First-principles data

compound & symmetry & system & theory & remark & principal ¹¹⁵In hyperfine coupling constant of smallest magnitude [MHz] & A(¹¹⁵In) principal value (second largest in magnitude) [MHz] & ¹¹⁵In HFC tensor principal value of greatest magnitude [MHz] \\
\hline
InGaZnO4 & P2/m & Ga on Zn's site next to a vacancy of Zn, Ga and Zn ordered in rows, charge 0, spin 1/2, about Cs symmetry, nucleus: In with 6 O at 2.14 to 2.22 Å, 3.98 Å from the atom with the most spin & DFT-HSE06 & this charge is never the stable one; the isotropic part lacks core polarization & -13.1 & -13.6 & -14.1 \\
bixbyite In2O3 & Ia-3 & Ti on In's site next to a vacancy of In, charge -1, spin 1/2, on the In site with 6 O at a mean 2.18 Å and the In site with 6 O at a mean 2.19 Å, about C1 symmetry, nucleus: In with 6 O at 2.13 to 2.23 Å, 4.7 Å from the atom with the most spin & DFT-HSE06 & this charge is never the stable one; the isotropic part lacks core polarization & -17.3 & -20.1 & -20.3 \\